According to DD-PBE0 on HSE06 geometries, Cu(Zn)-Si(Zn) in ZnO (charge +2, spin 1/2, about C1 symmetry, nucleus: Cu with 3 O at 1.88 to 1.89 Å, part of the defect and with the most spin) (remark: not checked against measurements) has an e²Qq/h for ⁶³Cu of 79.0 MHz.